When chalcopyrite zinc silicon arsenide is calculated with full matrix elements in PBEsol, on HSE06's bands, the μn computed using full matrix elements is 460 cm²/(V s).